Compound & Symmetry & Functional & E$_{f}$ [eV per atom] \\
\hline
Cs$_{2}$Li$_{2}$SeS & P$\bar{1}$ & PET-MAD-S 1.6 (machine-learned potential) & -1.23 \\